First-principles data

At the ωB97X-D3(BJ) level, Si(OCH3)4 + HBr → SiBr(OCH3)3 + CH3OH (gas-phase protonolysis) shows a Si-Br distance (new bond in the first product) of 2.23 Å, a Si-Br Mayer bond order (new bond in the first product) of 1.09, a Hirshfeld charge on the Si in the first product of 0.50 e, a H-O distance (new bond in the second product) of 0.96 Å and a H-O Mayer bond order (new bond in the second product) of 0.98.

According to ωB97X-D3(BJ), the gas-phase ligand exchange SiBr4 + Al(N(CH3)2)3 → SiBr3N(CH3)2 + Al(N(CH3)2)2Br has a Si-Br distance (reacting bond in the first reactant) of 2.18 Å, a Si-Br Mayer bond order (reacting bond in the first reactant) of 1.26, a Hirshfeld charge on the Si in the first reactant of 0.25 e, a Al-N distance (reacting bond in the second reactant) of 1.78 Å, a Al-N Mayer bond order (reacting bond in the second reactant) of 1.11 and a Hirshfeld charge on the Al in the second reactant of 0.58 e.